trigonal Pb₄Mg₂Se₅Te in P3̄m1
functional: DFT-r2SCAN
elastic Debye temperature: 222.5 K

orthorhombic Ta₆V₂Au in Immm
functional: DFT-PBEsol
elastic Debye temperature: 276.5 K

orthorhombic NbZr₂C₂ in Immm
functional: DFT-r2SCAN
elastic Debye temperature: 521.2 K

rhombohedral Ag₂HfCl₆ in R3̄
functional: rev-vdW-DF2
elastic Debye temperature: 147.0 K

tetragonal Zr₂WAl in P4/mmm
functional: optPBE-vdW
elastic Debye temperature: 314.9 K

Ti2CoAl5 in C2/m
functional: DFT-PBEsol
elastic Debye temperature: 527.0 K

orthorhombic IrCoZn₆ in Pmm2
functional: DFT-PBEsol
elastic Debye temperature: 323.3 K

orthorhombic HfRuGe in Pnma
functional: PET-OMat-S (machine-learned potential)
elastic Debye temperature: 310.2 K